At the GW (G₀W₀@PBE) level, ordered MgGe₀.₅Si₀.₅N₂ (space group I4̄) (at 2.5 GPa) shows a calculated smallest direct gap of 4.890 eV.